formula  space group  system  functional  result
monoclinic HfSeTe  Cm, No. 8  Cm atomic arrangement with 54% mixed pairs  PBE+D3(BJ)  ρ 7.934 g cm⁻³; mean NN distance 2.731 Å; lattice constant a 12.90 Å; unit cell dimension b 7.600 Å; unit cell dimension c 9.199 Å; interaxial angle β in the conventional cell 134.4 deg
tetragonal Al3W  I4/mmm, No. 139  -  DFT-PBEsol  ρ 7.367 g cm⁻³; mean NN distance 2.696 Å; lattice constant a 3.813 Å; unit cell dimension c 8.209 Å; mean distance between the tungsten site and the 12 closest atoms 2.766 Å
cubic InAg2Lu  Fm-3m, No. 225  -  DFT-PBEsol  ρ 10.72 g cm⁻³; mean NN distance 2.941 Å; lattice constant a 6.791 Å; mean distance between the silver site and the 8 closest atoms 2.941 Å
Mg2Ti3O8  P63mc  -  DFT-PBE  ρ 3.657 g cm⁻³; mean NN distance 1.963 Å; lattice constant a 5.957 Å; unit cell dimension c 9.463 Å; mean distance between the titanium site and the 6 closest atoms 1.984 Å
monoclinic FeMoPBi  Pm, No. 6  -  DFT-PBE  ρ 9.556 g cm⁻³; mean NN distance 2.441 Å; lattice constant a 6.371 Å; unit cell dimension b 3.229 Å; unit cell dimension c 6.618 Å; interaxial angle β in the conventional cell 90.01 deg
WSbI  P-6m2  -  rev-vdW-DF2  ρ 9.933 g cm⁻³; mean NN distance 2.810 Å; lattice constant a 3.370 Å; unit cell dimension c 14.70 Å; mean distance between the antimony site and the 3 closest atoms 2.797 Å
hexagonal AlCN2  P63/mmc, No. 194  -  DFT-PBEsol  ρ 3.125 g cm⁻³; mean NN distance 1.467 Å; lattice constant a 2.943 Å; unit cell dimension c 9.491 Å; mean distance between the aluminum site and the 6 closest atoms 2.018 Å
rhombohedral In2NAs  R3m, No. 160  -  DFT-PBE  ρ 5.946 g cm⁻³; mean NN distance 2.348 Å; lattice constant a 3.937 Å; unit cell dimension c 39.77 Å; mean distance between the nitrogen site and the 4 closest atoms 2.303 Å